| formula | space group | system | functional | theoretical energy gap [eV] |
|---|---|---|---|---|
| tetragonal CoNi3Cu2 | P4mm | - | DFT (LDA) | 0.00 |
| monoclinic Zr3Nb2N5(100) | C2/m | film 13.8 angstroms in thickness | DFT-r2SCAN | 0.00 |
| MgY2Au | - | thin (110)-oriented layer, thickness ≈ 8 Å, Hg substituted for the outermost Au | vdW-DF-cx | 0.00 |
| monoclinic BaSrCd2Sb2Br2 | P2/m | - | DFT-HSE06 | 0.89 |